Calculated properties

| formula | space group | theory | calculated energy band gap [eV] |
|---|---|---|---|
| TiV2CN2 | P-6m2 | HSE06 | 0.0 |